one CO molecule on free-standing monolayer h-BN with a triangular nine-atom hole (six B and three N) whose 9 rim atoms each carry one H, in its well within the opening by HSE06-D3(BJ) on r2SCAN+rVV10 geometries → computed band gap at Γ for a periodic sheet of 96 atoms 4.44 eV